DFT results

Compound & Symmetry & Theory & Result \\
\hline
Sc$_6$TcO$_{12}$ & No. 148 & HSE & calculated smallest direct band-gap energy E$_g$,dir 1.80 eV \\
KH$_2$F$_3$ & No. 15 & r²SCAN & volume per atom 12.0 A^3/atom \\
Ca$_2$(O$_2$)F$_2$ & No. 12 & r²SCAN & formation enthalpy -3.18 eV per atom \\
CaMg$_4$ & No. 71 & r²SCAN & interband contribution to ε$_2$ at 0.5 eV 68; interband contribution to ε$_2$ at 0.75 eV 78; interband contribution to ε$_2$ at 1 eV 34; interband contribution to ε$_2$ at 1.25 eV 25; interband contribution to ε$_2$ at 1.5 eV 20; interband contribution to ε$_2$ at 2 eV 13 \\
Ba$_3$RhAg$_2$ & No. 62 & r²SCAN & electronic DOS at the Fermi energy 0.62 per eV per atom \\
VRuIr & No. 63 & r²SCAN & electronic DOS at the Fermi energy 0.99 per eV per atom \\
Ni$_2$Mn$_3$Ti(PO$_4$)$_6$ & No. 1 & r2SCAN+U & average atomic basin volume of nickel from Bader analysis 10.3 Å3; average atomic basin volume of manganese from Bader analysis 7.3 Å3; average atomic basin volume of titanium from Bader analysis 6.7 Å3; average atomic basin volume of phosphorus from Bader analysis 2.8 Å3; average atomic basin volume of oxygen from Bader analysis 14.7 Å3 \\
Co$_3$Rh & No. 221 & r²SCAN & minimum Co–Co interatomic distance 2.56 angstrom; d$_{NN}$(Co–Rh) 2.56 angstrom \\
nickel gallate & No. 91 & r2SCAN+U & G 93.3 GPa; Young's modulus 244 GPa; Poisson's ratio σ 0.31; ρ$_{calc}$ 6.16 g/cm3; bulk modulus 213 GPa; universal elastic anisotropy index 0.36 \\
Ca$_5$MnCl$_{12}$ & No. 12 & r2SCAN+U+rVV10 & CB effective mass m$_n$* within the layers 2.6 mₑ; DOS effective mass m$_d$* of the conduction band 4.8 mₑ; conduction-band effective DOS at 300 K 2.6e+20 per cm³; gap to the next-higher conduction band in the same spin channel 0.00 eV; energy of the opposite-spin conduction band minimum above the CBM 0.25 eV; m*$_{DOS}$,h 20 mₑ \\
C$_{10}$H$_{15}$Cl$_2$CrO & No. 2 & r2SCAN+rVV10 & average atomic basin volume of chromium from Bader analysis 8.3 Å3; average atomic basin volume of hydrogen from Bader analysis 6.5 Å3; average atomic basin volume of carbon from Bader analysis 9.4 Å3; average atomic basin volume of oxygen from Bader analysis 16.9 Å3; average atomic basin volume of chlorine from Bader analysis 30.8 Å3 \\
Y$_3$Sc$_2$Sb$_3$ & No. 193 & r2SCAN+rVV10 & size of the spin moment per scandium atom with spin-orbit interaction included 0.40 μB; net spin magnetic moment including spin–orbit interaction 1.53 μB per formula unit \\
TaAl & No. 63 & r²SCAN & average net Bader charge per Ta atom 0.04 e; average net Bader charge per Al atom -0.04 e \\
Sc3ZrAl2 & P4/mmm & r²SCAN & formation enthalpy -0.33 eV per atom \\
indium & No. 166 & r²SCAN & σ$_{abs}$/V for a small spherical nanoparticle in water at λ = 400–700 nm 6.4 μm²/μm³; σ$_{abs}$/V for a small spherical nanoparticle in water at λ = 700–1350 nm 2.3 μm²/μm³ \\
Hf$_6$AuSn$_2$ & No. 189 & r²SCAN & interband contribution to ε$_2$ at 0.5 eV 52; interband contribution to ε$_2$ at 0.75 eV 26; interband contribution to ε$_2$ at 1 eV 25; interband contribution to ε$_2$ at 1.25 eV 20; interband contribution to ε$_2$ at 1.5 eV 25; interband contribution to ε$_2$ at 2 eV 22 \\